DFT results

MgPd₂Cu (P4/mmm, #123), point defect Zn_Pd, sublattice concentration 1/16; PET-OMat-S (machine-learned potential); substitutional energy 0.40 eV
TiGeO4 (Pmc21), Se substituting for O (next to 2 Ge and 1 Ti), 1 in 16; vdW-DF2 (remark: doubtful: it includes the strain energy of another functional's geometry); substitutional energy 2.69 eV
Sc₄PtCu₂Al (R3̄m, #166), point defect Ni_Cu, sublattice concentration 1/8; SevenNet-0 (machine-learned potential); substitutional energy -0.41 eV
atokite (Pd₃Sn), point defect Ga_Sn, sublattice concentration 1/8; DFT-PBEsol; substitutional energy 0.30 eV
Fr₂PtCl₆ (Fm3̄m, #225), point defect Se_Cl, sublattice concentration 1/24; DFT-PBEsol; substitutional energy 2.25 eV
rhombohedral BiAlO₃ (R3c, #161), point defect Li_Al, sublattice concentration 1/8; DFT-PBEsol; substitutional energy 5.70 eV
CsTlTe (P3m1, #156), point defect Hg_Tl, sublattice concentration 1/9; PET-OMat-S (machine-learned potential) (remark: doubtful: it relaxed to a cell whose proportions differ from the given one's by over 8%); substitutional energy 0.54 eV
LaW₂Si₂C (P4/mmm, #123), point defect Bi_Si, sublattice concentration 1/8; DFT-r2SCAN; substitutional energy 2.24 eV